Calculated properties

Ca3Co2O6 (calcium cobalt oxide) (C2/c); r2SCAN+U; density 4.52 g/cm³; energy above competing phases 30 meV/atom
BaPbLaFeO6 (P21); r2SCAN+U; volume 14 Å³/atom